{"formula": "interstitial Cl near the interface of amorphous SiO2 on amorphous InGaZnO4", "case": "0.1 Å into the amorphous InGaZnO4 from interface 2, bonded to 1 O at charge +1, bonded to 1 In + 1 Si at charge -1", "xc": "HSE06 hybrid DFT", "remark": "one site in one model; this method missed its lab check", "isotropic 35Cl hyperfine parameter at the most spin-polarized atom in charge state 0 [MHz]": 77.0}